First-principles data

r2SCAN gives monoclinic In<sub>3</sub>Ag<sub>8</sub> (#12) a heat of formation of -0.05 eV per atom. r2SCAN predicts that tetragonal RhRuCaGe<sub>2</sub> (#119) has a heat of formation of -0.73 eV per atom. r²SCAN+U predicts that monoclinic Mg<sub>3</sub>Co<sub>3</sub>As<sub>4</sub>O<sub>16</sub> (#14) has a heat of formation of -1.84 eV per atom. r2SCAN predicts that monoclinic CuPdY<sub>2</sub> (#11) has a heat of formation of -0.59 eV per atom. r2SCAN predicts that hexagonal Ga<sub>2</sub>Mn<sub>3</sub>Ho<sub>3</sub>Si (#189) has a heat of formation of -0.55 eV per atom. r2SCAN predicts that rhombohedral TcY<sub>3</sub>Na<sub>3</sub>O<sub>8</sub> (#166) has a heat of formation of -2.77 eV per atom. r²SCAN+rVV10 gives monoclinic Ho<sub>2</sub>SmTl<sub>3</sub>S<sub>6</sub> (#12) a heat of formation of -1.73 eV per atom. r²SCAN+rVV10 predicts that monoclinic SnAg<sub>2</sub>NaCl<sub>8</sub> (#10) has a heat of formation of -1.10 eV per atom. r²SCAN+rVV10 gives monoclinic Y<sub>5</sub>LaSb<sub>6</sub> (#12) a heat of formation of -1.42 eV per atom. r2SCAN gives monoclinic In<sub>5</sub>Rh<sub>2</sub> (#12) a heat of formation of -0.36 eV per atom. r2SCAN predicts that CaY3 (P4/mmm) has a heat of formation of 0.11 eV per atom. r2SCAN gives NbNi4Ga (C2/m) a heat of formation of -0.24 eV per atom. r2SCAN gives tetragonal GaMoNb (#107) a heat of formation of -0.22 eV per atom. r2SCAN predicts that tetragonal OsYPO (#129) has a heat of formation of -2.06 eV per atom. r2SCAN gives monoclinic TiRh<sub>2</sub>Ag<sub>2</sub>S<sub>6</sub> (#12) a heat of formation of -0.68 eV per atom. r2SCAN predicts that orthorhombic Pt<sub>2</sub>Pd<sub>5</sub>V (#55) has a heat of formation of -0.24 eV per atom.